Calculated properties

[r2SCAN] SrCaMg2Sn2 (P3m1, No. 156): modulus of elasticity in shear = 30.9 GPa, Young's modulus E = 73.1 GPa, transverse contraction ratio = 0.18, calculated density = 4.04 g/cm³, bulk modulus = 36.4 GPa, universal anisotropy factor AU = 0.52
[r2SCAN] YSc2Au2 (P4/mbm): imaginary part of the interband dielectric function at 3 eV = 6.7, imaginary part of the interband dielectric function at 5 eV = 6.9
[r2SCAN] Mg2HfPd3 (Cmmm, No. 65): volume-specific absorption cross-section σ_abs/V of a small sphere in H₂O (400–700 nm) = 26 μm²/μm³, volume-specific absorption cross-section σ_abs/V of a small sphere in H₂O (700–1350 nm) = 4.6 μm²/μm³
[r2SCAN] Ir3Cu2 (R-3m, No. 166): average net Bader charge per Ir atom = -0.19 e, average net Bader charge per Cu atom = 0.28 e
[HSE06] Sr2PdTiO6 (Fm-3m, No. 225): theoretical smallest valence-to-conduction band separation at the same k-point = 2.40 eV, theoretical Eg^SOC = 2.36 eV
[r2SCAN] LaNiGe (P-6m2, No. 187): bulk modulus = 92 GPa
[r2SCAN] Na5AuO2(CO3) (Pmm2): electron effective mass for density of states calculations = 1.4 m0, effective density of states for electrons at room temperature = 3.9e+19 cm^-3, E_CB2 − E_CB1 = 1.58 eV, hole effective mass mp* = 13 m0, hole DOS effective mass = 13 m0, effective DOS Nv (T = 300 K) = 1.2e+21 cm^-3
[r2SCAN] Cr2Pd9Sn (P4/mmm, No. 123): N(EF) = 0.92 per eV per atom
[r2SCAN+rVV10 shifted to the HSE06 gap] Cs2KRhI6 (Fm-3m, No. 225): refractive index extrapolated to infinite wavelength = 2.10, high-frequency relative permittivity = 4.39, n(589 nm) = 2.33, direct absorption edge (α = 1 μm⁻¹) = 2.45 eV, theoretical absorption onset relative to the band gap = 0.52 eV, direct absorption edge (α = 10 μm⁻¹) = 2.64 eV
[r2SCAN+rVV10 shifted to the HSE06 gap] YbBiBr6 (R3, No. 146): refractive index extrapolated to infinite wavelength = 2.08, high-frequency relative permittivity = 4.31, n(589 nm) = 2.45, Δn (long-wavelength limit) = 0.021, Δn at 589 nm = 0.134, direct absorption edge (α = 1 μm⁻¹) = 2.23 eV
[r2SCAN] fluorite-type NbH2: imaginary part of the interband dielectric function at 0.5 eV = 28, imaginary part of the interband dielectric function at 0.75 eV = 18, imaginary part of the interband dielectric function at 1 eV = 17, imaginary part of the interband dielectric function at 1.25 eV = 17, imaginary part of the interband dielectric function at 1.5 eV = 19, imaginary part of the interband dielectric function at 2 eV = 14
[r2SCAN shifted to the HSE06 gap + spin-orbit coupling] Rb2PtPo2 (Immm, No. 71): refractive index extrapolated to infinite wavelength = 2.82, high-frequency relative permittivity = 7.95, n(589 nm) = 3.36, Δn (long-wavelength limit) = 1.058, Δn at 589 nm = 2.011, direct absorption edge (α = 1 μm⁻¹) = 1.51 eV
[r2SCAN] MoRu2B4 (Immm): ΔEf = -0.3 eV per atom
[r2SCAN] V3Mo2Cr2 (C2/m, No. 12): main component Vzz of the EFG tensor at Mo = -1.80 ×10²¹ V/m², EFG asymmetry parameter η at the Mo site = 0.01, Mo NQCC (absolute value) = 0.956 MHz, position of the highest-frequency peak in the molybdenum NQR spectrum = 0.287 MHz, main component Vzz of the EFG tensor at Cr = 0.48 ×10²¹ V/m², EFG asymmetry parameter η at the Cr site = 0.48
[r2SCAN] Mo2Co3Rh3 (Pm): log-log slope of magnetic moment versus volume = 1.82, bulk modulus = 248 GPa
[r2SCAN+rVV10] TlCaNdCl6 (P-31c, No. 163): electron effective mass for density of states calculations = 5.9 m0, effective density of states for electrons at room temperature = 3.6e+20 cm^-3, E_CB2 − E_CB1 = 0.00 eV, hole effective mass mp* = 1.0 m0, hole DOS effective mass = 0.95 m0, effective DOS Nv (T = 300 K) = 2.3e+19 cm^-3
[r2SCAN + spin-orbit coupling] TeS7Cl2 (Pnma, No. 62): valence-band spin-splitting energy = 0.00 meV, spin-splitting coefficient αVB = 0.00 eV Å, spin-splitting energy ΔE (CB) = 0.00 meV, spin-splitting strength α in the conduction band = 0.00 eV Å
[r2SCAN] CeZr7O16 (P1): per-atom electron population of the occupied Ce(5d) states = 1.4, occupied Ce 5d band center relative to the valence band maximum = -3.20 eV, per-atom electron population of the occupied Ce(4f) states = 0.9, occupied Ce 4f band center relative to the valence band maximum = -1.52 eV, per-atom electron population of the occupied Zr(4d) states = 1.7, occupied Zr 4d band center relative to the valence band maximum = -3.12 eV
[r2SCAN] La3Ni8Au (R3m, No. 160): N(EF) = 0.54 per eV per atom
[r2SCAN] SrY2Ag (P4mm, No. 99): plasma energy ħω_p = 2.50 eV, vF,rms = 4.14 ×10⁵ m/s, resistivity–mean free path product (ρλ) = 35.3 ×10⁻¹⁶ Ω m², ωp,min = 1.12 eV, max. plasma freq. = 2.96 eV, electrical resistivity times electron mean free path (ρ·λ) for transport along the best axis = 25.9 ×10⁻¹⁶ Ω m²
[r2SCAN] SrMg2RuGa (P4/mmm, No. 123): average Bader volume of Sr = 22.4 Å³, average Bader volume of Mg = 10.9 Å³, average Bader volume of Ru = 49.1 Å³, average Bader volume of Ga = 27.5 Å³
[r2SCAN+U] BiCr2TiO8 (Cmmm): log-log slope of magnetic moment versus volume = 0.58, bulk modulus = 205 GPa
[r2SCAN] FeCo6Pt12 (R-3, No. 148): theoretical Eg^SOC = 0.00 eV
[r2SCAN] VNi6Ga (P4/mmm): elastic constant C11 = 320 GPa, elastic constant C12 = 174 GPa, elastic constant C13 = 176 GPa, elastic constant C33 = 310 GPa, elastic constant C44 = 144 GPa, elastic constant C66 = 149 GPa